DFT results

underdense amorphous InGaZnO<sub>4</sub> of density 5.24 g/cm³, O atom (bonded to 1 In, 1 Ga and 1 Zn; 2.69 Å from the defect) at an O vacancy (charge 0; the missing O was bonded to 1 In, 1 Ga and 1 Zn; nearest metals In at 1.4 Å, Ga at 1.4 Å, Zn at 2.6 Å, Zn at 3.4 Å and Zn at 3.5 Å)
functional: LAK on r²SCAN geometries
remark: such values missed their lab check; a learned potential made the glass
C_Q (e²qQ/h) of ¹⁷O: 4.95 MHz